{"compound": "(110)-oriented monoclinic CuAgLa surface", "space_group": "C2/m, monoclinic", "system": "slab thickness = 7.7 Å", "method": "HSEsol", "calculated electronic band gap [eV]": 0.0}
{"compound": "(001)-oriented tetragonal AuTa₈ surface", "space_group": "I4/mmm, tetragonal", "system": "slab thickness = 3.4 Å", "method": "HISS", "calculated electronic band gap [eV]": 0.0}
{"compound": "(100)-oriented tetragonal Pt₄Sr₂Si₃ surface", "space_group": "I-4m2, tetragonal", "system": "slab thickness = 8.3 Å", "method": "WC", "calculated electronic band gap [eV]": 0.0}
{"compound": "(001)-oriented orthorhombic Al₂ZnCu₃ surface", "space_group": "Imma, orthorhombic", "system": "slab thickness = 18.8 Å", "method": "DFT-HSE06", "calculated electronic band gap [eV]": 0.0}
{"compound": "monoclinic Lu₃LaO₆", "space_group": "Cm, monoclinic", "method": "DFT-HSE06", "calculated electronic band gap [eV]": 5.1}
{"compound": "Au4Ag5In", "space_group": "C2/m", "system": "(100) surface, 14.5 Å film", "method": "DFT-HSE06", "calculated electronic band gap [eV]": 0.0}
{"compound": "(001)-oriented monoclinic Ag₂Pd₅ surface", "space_group": "C2/c, monoclinic", "system": "slab thickness = 7.1 Å", "method": "r²SCAN+SOC", "calculated electronic band gap [eV]": 0.0}
{"compound": "TaAu2Cu", "space_group": "P4/mmm", "system": "(110) surface, 4.1 Å film", "method": "DFT-HSE06", "calculated electronic band gap [eV]": 0.0}
{"compound": "(101)-oriented tetragonal Ni₂ZrGe₃ surface", "space_group": "I4/mmm, tetragonal", "system": "slab thickness = 7.7 Å", "method": "DFT-HSE06", "calculated electronic band gap [eV]": 0.0}
{"compound": "GaAlSb2", "space_group": "I-42d", "system": "(110) surface, 17.4 Å film", "method": "DFT-HSE06", "calculated electronic band gap [eV]": 1.2}
{"compound": "triclinic NbTa₂B₄", "space_group": "P1, triclinic", "method": "HSE03+SOC", "calculated electronic band gap [eV]": 0.0}
{"compound": "(100)-oriented CaBe2Ge2-type Ni₂CeAs₂ surface", "system": "slab thickness = 8.3 Å", "method": "DFT-HSE06", "calculated electronic band gap [eV]": 0.0}
{"compound": "(11-20)-oriented trigonal IrKS₂ surface", "space_group": "P-3m1, trigonal", "system": "slab thickness = 7.3 Å", "method": "DFT-HSE06", "calculated electronic band gap [eV]": 1.4}
{"compound": "(11-20)-oriented rhombohedral Ga₂Fe₃ surface", "space_group": "R-3m, rhombohedral", "system": "slab thickness = 4.0 Å", "method": "DFT-r2SCAN", "calculated electronic band gap [eV]": 0.0}
{"compound": "(10-10)-oriented trigonal Zr₈NO₂ surface", "space_group": "P-3m1, trigonal", "system": "slab thickness = 11.7 Å", "method": "DFT-HSE06", "calculated electronic band gap [eV]": 0.0}
{"compound": "(001)-oriented monoclinic Zr₅S₂ surface", "space_group": "C2/c, monoclinic", "system": "slab thickness = 15.9 Å", "method": "DFT-r2SCAN", "calculated electronic band gap [eV]": 0.0}